- GaInSc2N4 (space group Pm): HSE06 (remark: without LO-TO splitting) maximum zone-center phonon frequency (no LO-TO splitting) 661 cm^-1
- PbSnHfBa3O9 (space group P3m1): MACE-MPA-0+D3(BJ) (machine-learned potential) (remark: without LO-TO splitting) maximum zone-center phonon frequency (no LO-TO splitting) 734 cm^-1
- Pb2Sn2S2TeSe (space group Pm): r²SCAN+rVV10 (remark: without LO-TO splitting) maximum zone-center phonon frequency (no LO-TO splitting) 267 cm^-1
- GaAlLi2Se4 (space group I-4): r2SCAN (remark: without LO-TO splitting) maximum zone-center phonon frequency (no LO-TO splitting) 360 cm^-1
- ReK2RbO4 (space group I-4), biaxially strained by -1.6% in the (001) plane: PBEsol (remark: without LO-TO splitting) maximum zone-center phonon frequency (no LO-TO splitting) 859 cm^-1
- Rh3ZrB (space group Pm-3m): GAM (remark: without LO-TO splitting) maximum zone-center phonon frequency (no LO-TO splitting) 637 cm^-1
- TaLuO4 (space group Cmc2_1), cell parameters taken from LaTaO4: r2SCAN (remark: without LO-TO splitting) maximum zone-center phonon frequency (no LO-TO splitting) 878 cm^-1
- MgCdSSe (space group P3m1), -0.5% biaxial strain in the (0001) plane: PBEsol (remark: without LO-TO splitting) maximum zone-center phonon frequency (no LO-TO splitting) 315 cm^-1